Crystal, Space group, Case, Method, Remark, Surface energy σ [J m⁻²]
LaCuOSe, P4/nmm, "(100) surface, slab thickness = 8.0 Å", PBE+U+D3, doubtful: it includes the strain energy of another functional's geometry, 1.2
ordered Zr₀.₅Hf₀.₅Se₂, I4̄m2, "(100) surface, slab thickness = 5.3 Å", PBEsol, -, 0.3
YPb3, Pm-3m, "(111) surface, 8.5 Å film", PBE, -, 0.4
InSn, P4/mmm, "(110) surface, slab thickness = 9.4 Å", PBEsol, doubtful: it includes the strain energy of another functional's geometry, 0.6